Calculated properties

β-Si<sub>3</sub>N<sub>4</sub> (No. 176), oxygen–oxygen complex (O<sub>i</sub>–O<sub>i</sub>), charge -1, spin 1/2, about C1 symmetry, nucleus: N with 3 Si at 1.68 to 1.73 Å, 2.39 Å from the atom with the most spin; HSE06; ¹⁴N isotropic hyperfine coupling constant 18.9 MHz; ¹⁴N dipolar HFCC A<sub>dip</sub> (A∥ = A<sub>iso</sub> + 2A_dip) 3.73 MHz; e²Qq/h (¹⁴N) -1.84 MHz; electric field gradient asymmetry parameter 0.70; Voronoi spin population of the atom 0.066 electrons; site-projected net spin of s character (PAW sphere) 0.007 electrons